First-principles data

1. hydroxylated (101) face of α-cristobalite SiO2 with 4.9 OH nm⁻² present as single silanols, band of the Hf-O stretch of OH bonded to Hf (one mode per cell) at the reacting site before the step Hf-O-H* + Ti(OMe)4 → Hf-O-Ti(OMe)3* + MeOH (earlier: HfCl4 binds at O-H and loses Cl as HCl, then H2O replaces the grafted group's Cl with OH, releasing HCl (three times)), 1.6 nm² cell: r2SCAN+rVV10 (remark: such values missed their lab check in r2SCAN+rVV10; less sure, as it couples to atoms that were held) ω_harm 702 cm-1, vibrational wavenumber in the harmonic approximation with hydrogen exchanged for deuterium 678 cm-1